Relaxed structures from a DFT study of Mn on B's site at the B core of the 30° Shockley partial in BP (F-43m)

They can include metastable forms and reference structures, such as a clean host or a free molecule. Learned potentials proposed many of the starting structures, and made any amorphous part.

The defect in the dipole's cell (B287MnP288, charge -2, net moment 4 μB), relaxed in r2SCAN:
576
Lattice="17.1489 -15.7539 0.7958 16.2748 15.7539 -0.6512 0 0 12.8304" pbc="T T T"
P 10.004 7.538 -0.256
B 11.881 8.185 -0.159
B 22.995 8.194 -0.191
B 13.817 2.939 -0.052
P 13.771 4.902 -0.105
P 19.336 4.908 -0.083
B 15.625 5.558 -0.084
B 21.173 5.572 -0.123
P 15.609 7.522 -0.095
P 21.157 7.527 -0.132
B 17.463 8.175 -0.089
P 17.472 10.139 -0.066
P 11.899 10.16 -0.145
B 13.774 10.804 -0.075
B 19.322 10.791 -0.083
P 17.543 2.286 -0.017
B 19.377 2.947 -0.041
P 13.825 12.774 -0.004
P 19.351 12.756 -0.03
B 15.695 13.427 0.016
P 10.318 -0.363 0.137
B 12.12 0.311 0.075
B 17.62 0.322 0.06
B 10.362 -2.339 0.239
P 25.006 -2.938 0.26
B 8.579 -5.017 0.383
B 25.229 -4.902 0.404
P 8.573 -3.101 0.375
P 6.721 -5.623 0.474
B 4.915 -2.344 0.579
Mn 27.088 -2.244 0.731
P 4.972 -0.35 0.716
B 3.181 0.327 0.789
P 32.961 -0.337 0.936
B 31.148 0.336 0.985
P 3.364 2.305 0.96
B 5.266 2.946 1.034
P 5.304 4.916 1.1
P 27.413 -0.095 1.227
B 27.604 3.041 1.251
P 27.621 4.976 1.27
B 7.188 5.55 1.25
B 9.069 8.222 1.31
P 9.14 2.236 1.425
P 25.756 2.439 1.436
P 10.961 4.898 1.418
B 23.933 5.614 1.381
P 23.923 7.553 1.385
B 10.999 2.926 1.485
B 22.142 2.967 1.506
P 16.561 4.903 1.53
P 22.106 4.926 1.468
B 12.826 5.557 1.478
B 18.406 5.559 1.521
P 12.816 7.526 1.463
P 18.388 7.519 1.511
B 14.68 8.178 1.505
B 20.233 8.174 1.484
P 14.694 10.146 1.53
P 20.235 10.129 1.502
B 16.556 10.799 1.548
B 20.402 0.33 1.636
P 14.763 2.283 1.577
P 20.317 2.295 1.563
B 16.606 2.941 1.575
P 16.6 12.766 1.611
B 18.454 13.424 1.6
P 7.659 -0.541 1.693
P 13.029 -0.342 1.706
P 18.572 -0.331 1.667
P 24.088 -0.27 1.658
B 9.371 0.291 1.715
B 14.858 0.32 1.675
P 14.965 -13.429 1.765
B 16.822 -12.771 1.754
P 16.866 -10.806 1.811
B 18.726 -10.156 1.825
P 18.741 -8.189 1.847
B 15.035 -7.527 1.846
P 15.018 -5.569 1.832
B 16.861 -4.914 1.819
P 11.285 -2.976 1.845
P 16.816 -2.952 1.771
B 13.109 -2.306 1.785
B 18.656 -2.295 1.766
B 13.188 -10.131 1.862
P 13.19 -8.18 1.876
B 20.602 -7.54 1.884
P 20.594 -5.567 1.865
B 11.319 -4.936 1.887
B 22.453 -4.905 1.916
P 22.395 -2.927 1.863
B 24.237 -2.236 1.883
P 24.35 -8.213 2.02
B 9.499 -7.562 1.972
P 9.491 -5.622 1.976
B 7.648 -2.435 1.98
B 25.75 0.6 2.026
P 26.233 -5.531 2.07
B 5.801 -4.978 2.102
P 5.813 -3.032 2.137
B 28.141 -4.931 2.263
B 6.018 0.294 2.312
B 30.136 -2.306 2.448
P 2.267 -0.342 2.378
B 0.451 0.33 2.426
P 28.305 -2.974 2.47
P 30.256 -0.317 2.589
P 6.213 2.256 2.633
B 28.506 0.426 2.713
P 28.53 2.388 2.82
B 8.13 2.867 2.937
P 8.132 4.868 2.898
B 26.698 5.628 2.896
B 24.831 3.144 3
P 24.835 5.035 2.989
B 10.005 5.548 2.986
P 10.007 7.538 2.952
B 23.002 8.185 3.018
P 11.961 2.272 3.136
P 23.056 2.337 3.116
P 13.769 4.901 3.102
P 19.34 4.907 3.124
B 15.624 5.557 3.124
B 21.179 5.57 3.084
P 15.61 7.521 3.113
P 21.16 7.525 3.076
B 11.886 8.172 3.06
B 17.464 8.176 3.119
P 11.901 10.144 3.076
P 17.475 10.14 3.141
B 13.777 10.804 3.14
B 19.326 10.794 3.124
B 23.091 0.353 3.208
P 17.549 2.286 3.189
B 13.813 2.937 3.157
B 19.384 2.946 3.165
P 13.862 12.777 3.231
P 19.363 12.76 3.176
B 15.717 13.428 3.249
P 17.727 -13.438 3.345
P 15.805 -0.335 3.285
P 21.301 -0.318 3.274
B 12.078 0.309 3.296
B 17.637 0.323 3.265
B 19.6 -12.778 3.367
B 14.087 -12.735 3.403
P 14.11 -10.784 3.447
P 19.65 -10.812 3.429
B 15.955 -10.138 3.426
P 15.962 -8.18 3.445
B 17.812 -7.53 3.447
P 17.798 -5.568 3.432
B 14.087 -4.917 3.436
B 19.648 -4.914 3.45
P 14.045 -2.957 3.391
P 19.595 -2.95 3.4
B 10.35 -2.328 3.45
B 15.879 -2.298 3.364
B 21.429 -2.283 3.418
P 10.247 -0.365 3.36
B 21.525 -10.168 3.487
P 21.544 -8.191 3.504
B 12.265 -7.531 3.492
P 12.251 -5.579 3.48
P 10.426 -8.193 3.556
B 23.416 -7.537 3.591
P 23.422 -5.547 3.553
B 8.563 -4.97 3.595
B 25.299 -4.864 3.634
P 8.543 -3.019 3.59
P 25.323 -2.867 3.568
P 6.721 -5.622 3.682
B 4.938 -2.344 3.785
P 5.054 -0.362 3.904
B 25.799 0.555 3.894
B 27.27 -2.252 3.955
B 3.231 0.321 3.978
P 27.486 -0.274 4.215
P 32.954 -0.335 4.171
B 31.139 0.343 4.222
P 3.374 2.301 4.162
B 5.271 2.942 4.232
P 5.309 4.916 4.303
B 27.615 3.059 4.436
P 25.793 2.41 4.494
P 27.622 4.987 4.475
B 7.19 5.549 4.455
B 9.07 8.213 4.521
P 9.121 2.228 4.636
P 10.958 4.891 4.626
B 23.93 5.623 4.621
P 23.922 7.558 4.615
B 10.989 2.917 4.694
B 22.136 2.97 4.724
P 16.562 4.902 4.736
P 22.103 4.929 4.686
B 12.826 5.546 4.689
B 18.406 5.558 4.726
P 12.818 7.514 4.671
P 18.389 7.518 4.717
B 14.681 8.173 4.713
B 20.232 8.173 4.691
P 14.697 10.141 4.738
P 20.234 10.127 4.711
P 24.178 -0.265 4.756
P 14.765 2.281 4.781
P 20.312 2.296 4.78
B 16.607 2.94 4.78
B 16.561 10.796 4.757
P 16.618 12.763 4.823
B 18.468 13.423 4.811
P 13.04 -0.342 4.899
P 18.562 -0.331 4.892
B 14.864 0.319 4.872
B 20.387 0.332 4.866
P 14.969 -13.425 4.982
B 16.825 -12.768 4.969
P 16.868 -10.804 5.02
B 18.728 -10.152 5.035
P 15.017 -5.568 5.041
B 16.86 -4.914 5.028
P 11.287 -2.977 5.045
P 16.811 -2.952 4.982
P 22.437 -2.919 5.048
B 13.111 -2.306 4.987
B 18.649 -2.296 4.979
B 9.282 0.28 4.953
B 13.19 -10.128 5.069
P 13.191 -8.178 5.085
P 18.745 -8.185 5.055
B 15.035 -7.526 5.054
B 20.608 -7.533 5.092
P 20.602 -5.561 5.07
B 11.32 -4.936 5.09
B 22.466 -4.896 5.121
B 24.31 -2.225 5.079
P 24.354 -8.212 5.227
B 9.499 -7.56 5.175
P 9.492 -5.622 5.171
B 7.631 -2.43 5.246
P 26.232 -5.547 5.289
B 5.798 -4.981 5.312
P 5.806 -3.038 5.355
B 28.115 -4.918 5.458
P 28.15 -2.934 5.557
B 30.053 -2.306 5.621
P 7.629 -0.536 5.57
P 2.292 -0.342 5.573
B 0.478 0.331 5.623
B 5.923 0.31 5.552
P 30.161 -0.319 5.808
P 6.193 2.265 5.849
B 28.314 0.369 5.899
P 28.469 2.346 6.008
B 8.123 2.871 6.146
P 8.128 4.868 6.107
B 26.702 5.616 6.104
B 24.901 2.971 6.191
P 24.87 4.942 6.187
B 10.004 5.544 6.193
P 10.005 7.533 6.158
B 22.994 8.197 6.228
P 11.969 2.271 6.34
P 23.081 2.315 6.316
P 13.774 4.893 6.308
P 19.335 4.909 6.332
B 15.626 5.554 6.331
B 21.172 5.573 6.293
P 15.612 7.518 6.319
P 21.157 7.527 6.284
B 11.88 8.178 6.253
B 17.466 8.172 6.326
P 17.476 10.136 6.349
P 11.895 10.157 6.271
B 13.772 10.803 6.339
B 19.325 10.791 6.333
B 23.223 0.357 6.394
P 17.542 2.287 6.398
B 13.819 2.933 6.363
B 19.376 2.949 6.374
P 13.822 12.773 6.412
P 19.361 12.755 6.387
B 15.697 13.428 6.435
P 15.79 -0.335 6.495
P 21.373 -0.319 6.462
B 12.12 0.309 6.49
B 17.617 0.323 6.474
P 17.738 -13.438 6.551
B 14.054 -12.763 6.609
B 19.608 -12.779 6.572
P 19.654 -10.813 6.635
B 15.947 -10.149 6.634
P 17.799 -5.568 6.638
B 14.082 -4.918 6.644
P 14.037 -2.958 6.599
P 19.609 -2.947 6.596
B 15.868 -2.299 6.571
B 21.464 -2.283 6.61
P 10.318 -0.364 6.552
P 14.094 -10.8 6.655
B 21.527 -10.171 6.693
P 15.958 -8.185 6.653
P 21.545 -8.194 6.71
B 12.262 -7.534 6.701
B 17.812 -7.533 6.654
P 12.245 -5.58 6.689
B 19.652 -4.913 6.654
B 10.362 -2.339 6.655
P 10.42 -8.195 6.765
B 23.415 -7.54 6.798
P 23.416 -5.55 6.762
B 8.579 -5.016 6.8
B 25.288 -4.867 6.846
P 8.573 -3.1 6.79
P 25.292 -2.862 6.799
P 6.721 -5.622 6.891
B 4.921 -2.344 6.995
B 27.214 -2.259 7.142
P 4.975 -0.35 7.132
B 3.184 0.328 7.206
P 32.962 -0.337 7.352
B 31.147 0.335 7.4
P 3.366 2.305 7.376
B 5.267 2.945 7.449
P 27.37 -0.289 7.524
P 5.305 4.916 7.515
B 27.6 3.025 7.661
P 27.617 4.966 7.685
B 7.187 5.547 7.664
B 9.068 8.205 7.726
P 9.14 2.234 7.84
P 25.768 2.392 7.838
P 10.962 4.893 7.831
B 23.933 5.611 7.799
P 23.923 7.552 7.803
B 10.999 2.923 7.899
B 22.139 2.968 7.92
P 16.561 4.902 7.945
P 22.104 4.926 7.884
B 12.829 5.545 7.887
B 18.406 5.559 7.936
P 12.82 7.509 7.866
P 18.389 7.518 7.927
B 14.681 8.173 7.917
B 20.233 8.174 7.9
P 14.696 10.142 7.942
P 20.236 10.129 7.918
B 20.397 0.332 8.048
P 14.763 2.281 7.992
P 20.314 2.296 7.977
B 16.605 2.94 7.99
B 16.558 10.797 7.961
P 16.608 12.764 8.019
B 18.46 13.423 8.012
P 7.659 -0.542 8.111
P 13.029 -0.343 8.121
P 18.567 -0.331 8.08
P 24.072 -0.278 8.077
B 9.372 0.29 8.131
B 14.858 0.319 8.091
P 14.967 -13.434 8.181
B 16.823 -12.772 8.17
P 16.866 -10.808 8.226
B 18.727 -10.156 8.24
P 15.015 -5.571 8.247
B 16.858 -4.916 8.232
P 16.809 -2.953 8.181
B 13.108 -2.306 8.201
B 18.645 -2.297 8.172
B 13.184 -10.138 8.278
P 13.188 -8.185 8.292
P 18.742 -8.19 8.261
B 15.032 -7.531 8.26
B 20.604 -7.539 8.298
P 20.594 -5.568 8.277
B 11.318 -4.936 8.303
B 22.454 -4.906 8.33
P 11.284 -2.976 8.261
P 22.415 -2.932 8.259
B 24.274 -2.24 8.313
P 24.35 -8.216 8.435
B 9.498 -7.56 8.39
P 9.49 -5.621 8.393
B 7.65 -2.435 8.397
B 25.761 0.529 8.411
P 26.229 -5.557 8.494
B 5.801 -4.977 8.519
P 5.815 -3.032 8.554
B 28.116 -4.934 8.657
P 28.147 -2.955 8.715
B 6.018 0.293 8.728
B 30.059 -2.318 8.817
P 2.266 -0.343 8.793
B 0.448 0.329 8.841
P 30.24 -0.337 8.99
P 6.213 2.255 9.049
B 28.459 0.331 9.079
P 28.511 2.328 9.209
P 8.13 4.864 9.312
B 26.697 5.619 9.308
B 8.129 2.865 9.351
B 24.839 3.11 9.405
P 24.839 5.013 9.397
B 10.004 5.541 9.399
P 10.005 7.527 9.364
B 11.887 8.156 9.445
B 23.001 8.184 9.433
P 23.051 2.332 9.527
P 13.769 4.9 9.516
P 19.34 4.907 9.539
B 15.624 5.556 9.539
B 21.178 5.57 9.499
P 15.61 7.521 9.527
P 21.16 7.525 9.491
B 17.464 8.175 9.533
P 11.905 10.116 9.46
B 13.773 10.796 9.545
B 19.326 10.794 9.539
B 23.078 0.354 9.623
P 11.961 2.271 9.551
P 17.548 2.286 9.605
B 13.813 2.936 9.572
B 19.383 2.946 9.58
P 17.474 10.14 9.555
P 13.838 12.77 9.611
P 19.363 12.759 9.59
B 15.703 13.424 9.633
P 15.804 -0.335 9.701
P 21.29 -0.32 9.684
B 12.078 0.309 9.712
B 17.636 0.323 9.68
P 17.726 -13.441 9.76
B 14.071 -12.763 9.812
B 19.599 -12.78 9.782
P 19.648 -10.815 9.844
B 15.948 -10.15 9.84
P 17.792 -5.573 9.845
P 14.044 -2.959 9.806
P 19.58 -2.954 9.793
B 15.878 -2.299 9.778
B 21.407 -2.288 9.802
P 10.247 -0.365 9.776
P 14.099 -10.803 9.861
B 21.522 -10.172 9.902
P 15.957 -8.188 9.859
P 21.54 -8.197 9.918
B 12.264 -7.534 9.907
B 17.808 -7.536 9.86
P 12.25 -5.581 9.895
B 14.086 -4.919 9.851
B 19.64 -4.92 9.859
B 10.35 -2.327 9.867
P 10.425 -8.198 9.97
B 23.41 -7.546 10.005
P 23.409 -5.559 9.967
B 8.562 -4.97 10.012
B 25.283 -4.882 10.047
P 8.543 -3.018 10.007
P 25.281 -2.885 9.994
P 6.721 -5.622 10.098
B 4.937 -2.344 10.2
B 27.236 -2.287 10.299
P 5.053 -0.363 10.32
B 25.794 0.512 10.298
B 3.229 0.319 10.392
P 27.473 -0.319 10.636
P 32.942 -0.341 10.579
B 31.12 0.329 10.636
P 3.372 2.299 10.577
B 5.269 2.939 10.647
P 5.305 4.911 10.718
B 27.611 3.03 10.835
P 25.79 2.378 10.906
P 27.62 4.968 10.881
B 7.186 5.543 10.869
B 9.064 8.203 10.933
P 10.957 4.892 11.042
B 23.932 5.614 11.029
P 23.923 7.552 11.025
P 9.12 2.228 11.052
B 10.989 2.918 11.109
B 22.136 2.968 11.139
P 22.104 4.927 11.1
B 12.824 5.551 11.101
B 18.406 5.559 11.142
P 12.815 7.521 11.081
P 18.387 7.519 11.133
B 14.68 8.175 11.126
B 20.232 8.173 11.106
P 20.232 10.127 11.126
P 24.152 -0.282 11.162
P 14.765 2.283 11.197
P 20.312 2.295 11.194
B 16.607 2.941 11.196
P 16.561 4.903 11.151
P 14.695 10.144 11.15
B 16.557 10.797 11.169
P 16.603 12.763 11.226
B 18.458 13.423 11.218
P 13.04 -0.342 11.315
P 18.562 -0.332 11.306
B 14.864 0.32 11.288
B 20.385 0.331 11.281
P 14.96 -13.437 11.395
B 16.818 -12.774 11.381
P 16.862 -10.81 11.435
B 18.723 -10.158 11.449
B 16.859 -4.916 11.442
P 16.812 -2.953 11.395
P 22.36 -2.935 11.423
B 13.112 -2.306 11.403
B 18.651 -2.297 11.388
B 24.176 -2.252 11.436
B 9.282 0.281 11.369
B 13.186 -10.137 11.481
P 13.189 -8.184 11.498
P 18.738 -8.192 11.469
B 15.033 -7.53 11.468
B 20.598 -7.544 11.506
P 15.016 -5.571 11.456
P 20.587 -5.573 11.482
B 11.32 -4.937 11.505
B 22.441 -4.913 11.529
P 11.288 -2.977 11.461
P 24.346 -8.222 11.643
B 9.499 -7.563 11.589
P 9.492 -5.624 11.586
P 26.222 -5.563 11.698
B 5.797 -4.981 11.727
B 7.629 -2.429 11.662
B 28.132 -4.987 11.828
P 28.227 -3.057 11.797
P 5.804 -3.038 11.771
B 30.069 -2.326 12.008
P 7.628 -0.535 11.986
P 2.287 -0.343 11.985
B 0.471 0.327 12.035
B 5.922 0.31 11.967
P 30.15 -0.333 12.225
B 28.315 0.373 12.33
P 6.192 2.266 12.265
P 28.473 2.352 12.416
P 8.127 4.869 12.523
B 26.704 5.609 12.513
B 8.123 2.872 12.562
B 24.899 2.971 12.603
P 24.871 4.94 12.597
B 10.003 5.548 12.61
P 23.082 2.313 12.73
B 23.225 0.357 12.809
P 11.968 2.273 12.756
P 15.792 -0.335 12.911
P 21.372 -0.32 12.877
P 17.732 -13.442 12.965
B 14.054 -12.759 13.021
B 19.602 -12.784 12.986
P 19.647 -10.821 13.05
B 15.946 -10.148 13.049
P 14.041 -2.958 13.015
P 19.604 -2.947 13.014
B 15.874 -2.299 12.988
B 21.45 -2.285 13.024
P 14.095 -10.799 13.07
B 21.517 -10.181 13.108
P 15.958 -8.186 13.068
P 21.532 -8.211 13.125
B 12.263 -7.535 13.114
B 17.81 -7.533 13.069
P 12.246 -5.58 13.103
P 17.797 -5.569 13.054
B 14.084 -4.919 13.06
B 19.649 -4.915 13.07
P 10.422 -8.199 13.176
B 23.392 -7.566 13.213
P 23.387 -5.59 13.172
